Computed values

[HISS] oxygen vacancy with 2 incorporated hydrogen atoms near the interface of amorphous HfO₂ on amorphous SiO₂, at a depth of 2.7 Å in amorphous HfO₂ from interface 1 (remark: one site in one model; a metastable level in HSE06; the same calculation in HSE06 missed its lab check): (+2/+1) charge transition level above the VBM of amorphous HfO₂ = 5.36 eV, (+1/0) charge transition level above the VBM of amorphous HfO₂ = 3.32 eV, (-1/-2) charge transition level above the VBM of amorphous HfO₂ = 5.31 eV
[HSE06 hybrid DFT] missing O atom near the interface of amorphous HfO₂ with amorphous Al₂O₃, d = 5.5 Å from interface 1 into a-HfO₂, local coordination 3 × Hf (remark: one site in one model; a metastable level; the glass itself may hold the carrier; not converged with the cell's size; a lower structure may be missing; this method missed its lab check): (+2/+1) charge transition level above the VBM of amorphous HfO₂ = 4.65 eV, CTL (+2/+1) depth below the a-HfO₂ CBM = 0.90 eV, (+2/+1) charge transition level above the VBM of amorphous Al₂O₃ = 4.83 eV, CTL (+2/+1) depth below the a-Al₂O₃ CBM = 0.61 eV
[HSE06 hybrid DFT] a Si vacancy near the interface of HfO2 on Si(001), 4.6 Å into the Si from interface 2, the lower (001) face of Si against HfO2, at a site bonded to 4 Si (remark: one site in one model; one charge is only metastable; this method missed its lab check): (+2/0) charge transition level above the VBM of amorphous HfO₂ = 2.68 eV, CTL (+2/0) depth below the a-HfO₂ CBM = 2.88 eV, ε(+1/0) − E_VBM, Si = -0.14 eV, EC − Et (+1/0, Si) = 1.27 eV, (+1/0) charge transition level above the VBM of amorphous HfO₂ = 2.68 eV, CTL (+1/0) depth below the a-HfO₂ CBM = 2.88 eV
[HSE06 hybrid DFT] interstitial oxygen near the interface between amorphous HfO₂ and the underlying amorphous InGaZn₄O₇, amorphous InGaZn₄O₇ layer, 4.0 Å away from interface 2, bonded to 1 oxygen when the charge is +2 and to 4 zinc when it is -2 (remark: one site in one model; not converged with the cell's size; this method missed its lab check): (+1/0) charge transition level above the VBM of amorphous HfO₂ = 1.28 eV, CTL (+1/0) depth below the a-HfO₂ CBM = 4.27 eV
[HSE06 hybrid DFT] H interstitial in the interfacial region of HfO₂ on Ga-terminated (001) GaAs, 0.1 Å into the GaAs from interface 2, the lower cation-terminated (001) face of GaAs against HfO2, bonded to 1 O at charge +1, bonded to 1 Ga + 1 Hf at charge -1 (remark: one site in one model; a metastable level; the H stays a proton, with its electrons on the stack's own atoms; this method missed its lab check): (0/-1) charge transition level above the VBM of amorphous HfO₂ = 3.10 eV, CTL (0/-1) depth below the a-HfO₂ CBM = 2.45 eV
[HSE06 hybrid DFT] missing O atom near the interface of amorphous La₂O₃ with amorphous HfO₂, distance to interface 1 = 1.2 Å, in a-La₂O₃, nearest neighbors 1 × Hf, 3 × La (remark: one site in one model; the glass itself may hold the carrier; this method missed its lab check): (-1/-2) charge transition level above the VBM of amorphous HfO₂ = 5.24 eV, CTL (-1/-2) depth below the a-HfO₂ CBM = 0.31 eV
[HSE06 hybrid DFT] interstitial O near the interface of amorphous HfO2 on amorphous In3GaZn2O8, 0.8 Å into the amorphous HfO2 from interface 2, bonded to 3 Hf + 1 Zn at charge 0, bonded to 3 Hf + 1 Zn at charge -2 (remark: one site in one model; a metastable level; this method missed its lab check): (-1/-2) charge transition level above the VBM of amorphous HfO₂ = 1.55 eV, CTL (-1/-2) depth below the a-HfO₂ CBM = 4.00 eV
[HSE06 hybrid DFT] an O vacancy near the interface of HfO2 on GaN(0001), 4.7 Å into the amorphous HfO2 from interface 2, the N face, (000-1), of GaN against HfO2, at a site bonded to 3 Hf (remark: one site in one model; one charge is only metastable; the glass itself may hold the carrier; not converged with the cell's size; a lower structure may be missing; this method missed its lab check): (+2/0) charge transition level above the VBM of amorphous HfO₂ = 4.43 eV, CTL (+2/0) depth below the a-HfO₂ CBM = 1.13 eV